At the r²SCAN level, an In atom (bonded to 5 O; 3.61 Å from the defect) at an O vacancy (charge 0; the missing O was bonded to 2 Ga and 1 Zn; nearest metals Ga at 2.1 Å, Ga at 2.4 Å, Zn at 2.6 Å, In at 3.6 Å and In at 3.6 Å) in amorphous InGaZnO4 with a low mass density of 4.75 g cm⁻³ (remark: not checked against measurements; a learned potential made the glass; with the core hole its sign may differ) shows an In 1s BE shift (initial state only) vs. mean In BE of the defect-free film of 0.68 eV and an initial-state chemical shift of the In 1s XPS binding energy from the same atom's defect-free value of 0.16 eV.